Calculated properties

CdSc2S4 in Fd-3m by PBE+D3 → volume 21.8 Å³ per atom